Calculated properties

Formula  Space group  Case  Theory  Remark  Result
inverse spinel MgGa2O4  Imma  substitutional Zn impurity at the Ga site (Zn_Ga), site 4e at 0 0.25 0.63, in the growth that favours it most  r2SCAN with HSE06 band edges  further charges may be stable  formation energy with the Fermi level at midgap 0.85 eV
Ba3Ga3TaSi2O14  P321  -  r2SCAN  -  distance to the convex hull 0.0 meV/atom; atomization energy per atom 6.03 eV atom⁻¹; density 5.48 g/cm3; SOC-corrected formation energy -2.913 eV atom⁻¹